Formula  Case  Functional  Remark  Result
methylated silica glass (SiCOH) with equal numbers of methyl groups and Si atoms (simulation cell Si₂₂C₂₂O₃₃H₆₆)  reaction Si-O + NH3 → Si-NH2 + H-O of one molecule with one Si-O bond, at one 1.65 Å bond selected for low transition-state and product energies, attacked Si coordinated by 3 O and 1 C, leaving O by 2 Si, Si–O–Si angle 128°  rev-vdW-DF2 on r²SCAN+rVV10 geometries  the same calculation in r2SCAN+rVV10 missed its lab check on reaction energies; the glass is a bond-switching model  energy of reaction from the separated gas molecule and glass, negative when energetically favored -0.13 eV
reaction Mo(CH2CHCH2)Cp(CO)* → Mo(CH2CHCH2)(Cp)* + CO* on Mo(111)  -  optB88-vdW//rev-vdW-DF2  this method puts whole depositions too far uphill  reaction energy with each species adsorbed separately -0.21 eV
amorphous SiO₂ with 4.1 OH per 100 Å² of surface  reaction [C7H17NO2Si]H* + MoCl5 → [C7H17NO2Si]MoCl4* + HCl at a full inhibitor layer of (3-aminopropyl)triethoxysilane (bound by APTES + H* → SiC7H18NO2* + C2H6O; 1.4 per nm²), less one molecule per cell,, surface cell area 1.45 nm²  optB88-vdW//r²SCAN+rVV10  not checked against measurements; one patch of a glass that a learned potential made; the separated products may be too high; the slab has a lower form  overall energy change of reaction from isolated reactants to isolated products -0.16 eV
bare Ru(0001) surface  reaction [C2H5O]* + RuCp2 → C5H5* + [C2H5O]Ru(C5H5) (RuCp2 = bis(cyclopentadienyl)ruthenium) at a full inhibitor layer of ethanol (bound by EtOH → C2H5O* + ½ H2; 5.7 per nm²), surface cell area 1.57 nm²  optB88-vdW//r²SCAN+rVV10  not checked against measurements  overall energy change of reaction from isolated reactants to isolated products 1.57 eV
decomposition of adsorbed IrO(CH₂CHCHCH₂) to adsorbed IrO and adsorbed CH₂CHCHCH₂ on the Ir(111) surface  -  rev-vdW-DF2  this method puts whole depositions too far uphill  reaction energy with each species adsorbed separately -0.57 eV
loss of one I atom from adsorbed SiIN(CH₃)₂ to the surface, forming SiN(CH₃)₂* and I*, on Si-terminated TiSi₂ (C54) (111)  -  r²SCAN+rVV10//rev-vdW-DF2  not checked against measurements  reaction energy with each species adsorbed separately 0.16 eV
amorphous Al2O3  reaction Al-O + H2O → Al-OH + H-O of one molecule with one Al-O bond, at one 1.78 Å bond picked as typical, with the attacked Al bonded to 5 O, and the leaving O to 3 Al at angles of 129° and 136° to the bond  PBE0-D3(BJ) on r²SCAN+rVV10 geometries  the same calculation in r2SCAN+rVV10 missed its lab check on reaction energies; a learned potential made the glass; other bonds change too; the search is unsure in glasses with a metal; the attacked bond doesn't fully break  energy of reaction from the separated gas molecule and glass, negative when energetically favored 0.37 eV
decomposition of MoO(OH)Cl₂* to MoOCl₂* + OH* on the Si-terminated (101̄1) facet of hexagonal-phase MoSi₂  -  optB88-vdW//rev-vdW-DF2  this method puts whole depositions too far uphill  reaction energy with each species adsorbed separately -0.91 eV
amorphous HfO2  reaction Hf-O + CH3OH → Hf-OCH3 + H-O of one molecule with one Hf-O bond, at one 2.25 Å bond picked for a low product, with the attacked Hf bonded to 6 O, and the leaving O to 3 Hf at angles of 106° and 140° to the bond  r²SCAN+rVV10  this method missed its lab check on reaction energies; a learned potential made the glass; other bonds change too; the search is unsure in glasses with a metal; the molecule splits at another bond first; the attacked bond doesn't fully break  energy of reaction from the separated gas molecule and glass, negative when energetically favored -0.35 eV
AlH₂(CH₃)* → AlH(CH₃)* + H* on the Al-terminated θ-CuAl₂(001) surface  -  r²SCAN+rVV10//rev-vdW-DF2  this method puts whole depositions too far uphill  reaction energy with each species adsorbed separately 0.36 eV
Si(100)-(2×1), with one F on each dimer atom  etch step (*Si)2(*SiF)Si• + Br2(g) → (*Si)2(*SiF)SiBr + Br(g) (the dangling bond taking Br from Br2), 1.18 nm² cell  r²SCAN+rVV10  not checked against measurements; other bonds change too; without the halogen atom's spin-orbit coupling  relative energy of the separated products (separated reactants = 0) -1.38 eV; ΔE (separated reactants → adsorbed products) -3.15 eV
amorphous WO3 with 4.1 OH per nm² (a model of tungsten's native oxide)  reaction O-H* + RuO4 → O-RuO3(OH)*, 1.46 nm² cell  HSE06-D3(BJ)//r²SCAN+rVV10  not checked against measurements; one patch of a glass that a learned potential made; the product isn't quite the equation's  energy change of reaction from isolated reactants to adsorbed products 0.31 eV
the reaction Ru(dmbd)(CO)3* → Ru(dmbd)(CO)2* + CO* on Al-terminated RuAl(100)  dmbd: 2,3-dimethylbutadiene  rev-vdW-DF2  this method puts whole depositions too far uphill  reaction energy with each species adsorbed separately -1.06 eV
loss of one H atom from adsorbed Ni(CH₂CHCH₂) to the surface, forming Ni(CH₂CCH₂)* and H*, on Si-terminated NiSi₂(111)  -  optB88-vdW//rev-vdW-DF2  this method puts whole depositions too far uphill  reaction energy with each species adsorbed separately 0.77 eV
elementary step TiNI* → TiI* + N* over the TiN(100) facet terminated by both nitrogen and titanium  -  rev-vdW-DF2  this method puts whole depositions too far uphill  reaction energy with each species adsorbed separately 2.97 eV
formation of H* and N* from NH* on a γ-TiAl(110) slab terminated by its Al layer  -  optB88-vdW//rev-vdW-DF2  not checked against measurements  reaction energy with each species adsorbed separately -0.78 eV